- fourth transition state in the aqueous cleavage of the Zr-O bond of Zr(OH)3-OSi(OH)3 (a cluster model of a silicate of Zr) by H2O2 (keeping its O-O bond), 3 further explicit waters, etchant at 1 mol/L, a path on which the metal first binds the new group; at this point: 2 H transfers: B3LYP-D4/C-PCM zirconium–oxygen separation along the bond to the leaving group 2.343 angstrom, imag. freq. (abs. value) 675 1/cm